Simulation summary

[GFN1-xTB (tight binding)] 3C-carborundum (F4̄3m), +1.8% shear deformation between [001] and [110]: orientationally averaged effective hole mass (harmonic average) = 0.758 m0, E(ε) − E(0) = 2.015 meV atom⁻¹, shearing stress (τ) = 3.185 GPa; vs observed: unstrained SiC (3C, F-43m): hole mass = 0.45 m_e
[PET-OMAD-S (machine-learned potential)] L12 Ag₃Mg (remark: without LO-TO splitting): ω_max(Γ) = 229 cm⁻¹
[DFT-PBEsol] zinc-blende Si₀.₅Ge₀.₅, (001)-plane biaxial strain: -1%: calculated lowest direct band-gap energy E_dir = 1.716 eV
[DFT-PBEsol] Ni₃In₂S₂ (R3̄m): average DOS within approximately ±0.2 eV of the Fermi level = 0.463 states/eV per atom
[GW (G0W0@PBE)] rock-salt KBr (Fm-3m): calculated electronic band gap = 7.09 eV; vs observed: band gap = 7.5 eV (NaCl structure, approximate value)
[DFT-PBE] C15 LaIr₂, in the unit cell of LaPt₂: calculated electronic band gap = 0.00 eV; vs observed: unstrained LaIr2 (Fd-3m): band gap = 0 eV (a metal, no gap)
[DFT-PBEsol] AlCo2Ag (P4/mmm): average DOS within approximately ±0.2 eV of the Fermi level = 1.187 states/eV per atom, mean magnitude of the group velocity on the Fermi surface = 1.863 10⁵ m/s, spin polarization P close to the Fermi level = -78.19 %, Hill-averaged shear modulus G_H = 67.96 GPa, VRH Young's modulus = 180.3 GPa, elastic stiffness coefficient c11 = 237.8 GPa
[PET-OMAD-S (machine-learned potential)] LiNbO3-type LiOsO3 (R3c): V/N = 9.7 A^3/atom
[DFT-PBE] B2 RuGa (Pm3̄m), under 6 GPa pressure: average DOS within approximately ±0.2 eV of the Fermi level = 0.854 states/eV per atom, mean magnitude of the group velocity on the Fermi surface = 4.940 10⁵ m/s, directionally averaged bare plasma frequency = 7.661 eV, direction-averaged ρλ = 5.651 10⁻¹⁶ Ω m²
[DFT (LDA)] CuIr (P6̄m2): elastic stiffness coefficient c33 = 425.6 GPa, elastic stiffness coefficient c44 = 66.59 GPa, Poisson's ratio ν_H in the Hill approximation = 0.340, isotropic aggregate V_P = 5.021 km s⁻¹, aggregate shear-wave velocity V_S = 2.471 km s⁻¹, Debye temperature from elastic constants = 354.0 K
[DFT-PBEsol] rock-salt rubidium fluoride: electron effective mass = 0.47 m0
[DFT-PBE] omega-phase titanium, -0.5% [11̄00] uniaxial strain: average DOS within approximately ±0.2 eV of the Fermi level = 0.934 states/eV per atom, mean magnitude of the group velocity on the Fermi surface = 2.318 10⁵ m/s
[DFT-PBEsol] fcc calcium metal, (111)-plane biaxial strain: +1%: average DOS within approximately ±0.2 eV of the Fermi level = 1.300 states/eV per atom, mean magnitude of the group velocity on the Fermi surface = 3.713 10⁵ m/s, unscreened plasma frequency along c = 4.019 eV, direction-averaged ρλ = 12.61 10⁻¹⁶ Ω m², ab-plane ρ × λ = 12.95 10⁻¹⁶ Ω m², ρλ product along [001] = 11.97 10⁻¹⁶ Ω m²
[DFT-PBEsol] Rh₂CuAl (P4/mmm), in the unit cell of Pt₂CuAl: average distance from each atom to its closest neighbor = 2.634 Å, mean Rh-site bond distance (CN = 12) = 2.685 Å
[GLLB-SC] GaAl3N4 (I-42m), -3% biaxial strain in the (100) plane (remark: doubtful): orientationally averaged effective hole mass (harmonic average) = 0.697 m0
[DFT-r2SCAN] GaBP₂ (P3m1): aggregate shear-wave velocity V_S = 4.740 km s⁻¹, Debye temperature from elastic constants = 621.0 K